Calculated properties

When the aqueous cleavage of the Hf-O bond of Hf(OH)3-OHf(OH)3 (a cluster model of HfO2) by HF2⁻ (4 further explicit waters, etchant at 1 mol/L, a path on which the metal first binds the new group) is calculated with ωB97M-V/SMD//B3LYP-D4 (remark: this method missed its lab check; includes the metal's uptake of water; the metal may hold too few waters; forms with a further bridge, which can be much lower, were left out), the electronic energy of the product complex relative to the separated reactants is -243.3 kJ/mol.